Task: estimate the HSE06 with spin-orbit coupling result for YZnAsTe (P3m1, trigonal).
Answer: excess of the least direct gap over the band gap by HSE06 with spin-orbit coupling 0.51 eV and narrowing of HSE06's band gap by spin-orbit coupling 0.25 eV

Task: estimate the r²SCAN+rVV10 result for NbOBr2Cl (C2, monoclinic).
Answer: computed band gap 2.5 eV

Task: estimate the r2SCAN result for La2PtP2 (P6_3/mmc, hexagonal).
Answer: volume 24 Å³/atom

Task: estimate the r2SCAN result for LiCuTe (F-43m).
Answer: formation energy -0.6 eV/atom